Calculated properties

When H₂O adsorbed on a clean 4H-SiC (11-20) slab (adsorbed without dissociation, 0.93/nm²) is calculated with r²SCAN+rVV10 (remark: this method missed its lab check; the search probably missed a loosely bound state; at best metastable, as a reacted form is lower in r2SCAN+rVV10), the adsorption energy, defined as E(adsorbate/surface) − E(surface) − E(free adsorbate) is 1.86 eV.
We ran r²SCAN ΔSCF on r²SCAN+rVV10 geometries on an O atom (in O2; bonded to O, and to N of the surface) of reacted O2 (split into O (on N) and O (on Si)) on amorphous Si3N4 with 4.3 NH2 and 4.3 NH per nm² (coverage 0.86 per nm²) (remark: not checked against measurements; one small patch, and a learned potential made the glass; the surface is metastable, as it has a lower form; other products may be lower; less sure, as electrons probably drifted into a level that the hole pulls down) and found that its O 1s CLS relative to O coordinated to 2 H in an isolated H₂O molecule is -2.75 eV and its core-hole screening part of the O 1s CLS relative to O coordinated to 2 H in an isolated H₂O molecule is -4.17 eV.
We ran PBEsol on HSE06 geometries on Mo on Si's site in diamond cubic Si (space group Fd-3m) (charge -1, spin 1/2, about D2d symmetry, nucleus: Si with 4 Si at 2.36 Å, 6.67 Å from the atom with the most spin, mean of 8 alike) (remark: the isotropic part lacks core polarization) and found that its ²⁹Si isotropic hyperfine coupling constant is 2.03 MHz and its axial component b of the ²⁹Si hyperfine tensor (A∥ = a + 2b) is 0.04 MHz.
When a F_O-N_O pair in Si₂N₂O (space group Cmc2₁) (charge 0, Cs symmetry, local vibrational mode: the highest of 2, an asymmetric Si-N-Si stretch) is calculated with PBEsol at r²SCAN's lattice (remark: its lab check passed, but had no case like this), the wave number within the harmonic approximation is 1289 cm^-1.
When a single gas-phase pair of neutral Zr and Re atoms (lowest electronic state found, head-on collision, vs. center-of-mass energy) is calculated with scalar-relativistic MP2 (remark: not checked against measurements; lacks spin-orbit coupling, which matters here; far from CCSD(T), as second order isn't enough), the r_min at 1 eV is 1.625 Å, the r_min at 3 eV is 1.592 Å, the r_min at 10 eV is 1.504 Å and the r_min at 30 eV is 1.363 Å.
We ran r2SCAN on the 13 O atoms (those within 4 Å of the defect) at an O vacancy (charge +2; the missing O was bonded to 1 In, 1 Ga and 1 Zn; nearest metals Zn at 2.1 Å, In at 2.5 Å, Ga at 3.0 Å, Ga at 3.1 Å and Ga at 3.5 Å) in a-InGaZnO₄ (cooling rate 270 K/ps) (remark: not checked against measurements; a learned potential made the glass; without the cell's charged background, about 0.2 eV higher per unit of positive charge) and found that its mean O 1s ΔBE (initial state, same atoms, defective minus defect-free) is 0.29 eV.
When gaseous Zr(iPr)Cl3 (name: trichloro(isopropyl)zirconium) is calculated with ωB97M-V//ωB97X-D3(BJ), the Zr 4d weight in the excess-electron MO of the relaxed anion is 76 %, the Cl 3p weight in the excess-electron MO of the relaxed anion is 9 %, the Zr 5s weight in the excess-electron MO of the relaxed anion is 8 %, the weight of the relaxed anion's excess-electron orbital outside the span of the occupied free-atom shells is 6 % and the root-mean-square orbital radius r_rms of the excess electron (relaxed anion) is 1.6 Å.
When H hopping between interstitial positions in CuAu-I ordered In₀.₅Ga₀.₅As (space group P-4m2) (an ordered alloy, path: the lowest for long-range travel along one line, charge +1) is calculated with PBEsol (remark: a rival form or path lies close; not checked against measurements), the pressure derivative of the migration barrier, dE_m/dP is -8.5 Å3, the biaxial strain sensitivity of the activation energy for migration, (001) plane, tension positive is 77 meV/%, the lowest slope of migration energy versus tensile strain among orientations, uniaxial stress along [100] (tetragonal axes) is 2 meV/% and the maximum strain derivative of the migration barrier over orientations, for tensile strain under uniaxial stress along [100] of the tetragonal cell is 69 meV/%.
When the Cu_Ti defect in anatase (TiO₂) (charge +2, spin 5/2, about Cs symmetry, nucleus: O with 3 Ti at 1.91 to 2.01 Å, 3.78 Å from the atom with the most spin, mean of 2 alike) is calculated with r²SCAN on HSE06 geometries (remark: a lower, rearranged state exists; in a test radical the isotropic part was over 25% off the all-electron value), the ¹⁷O hyperfine coupling (Axx + Ayy + Azz)/3 is -2.37 MHz and the ¹⁷O axial hyperfine parameter b with A∥ = a + 2b is -1.83 MHz.
We ran HSE06 on r²SCAN geometries on an O atom (bonded to 1 In and 3 Ga at 1.87 to 2.62 Å) in amorphous InGaZnO_x (In/Ga/Zn molar ratio 1/4/1) (undefected host, quenched structure no. 2) (remark: such values missed their lab check; a learned potential made the glass) and found that its electric quadrupole coupling constant C_Q of the O-17 nucleus is 4.40 MHz.
When the gas-phase dissociative ionization e⁻ + AlMe(OtBu) → AlMe + OtBu⁺ (rearranged) + 2 e⁻ is calculated with B2GP-PLYP-D3(BJ)//ωB97X-D3(BJ) (remark: not checked against measurements), the thermochemical threshold Eth(0 K) is 9.35 eV.
When the reaction CH3CHOH* → CH2CHOH* + H* on Rh(111) is calculated with RPBE//rev-vdW-DF2 (remark: not checked against measurements), the ΔrE for separately adsorbed species is 0.05 eV.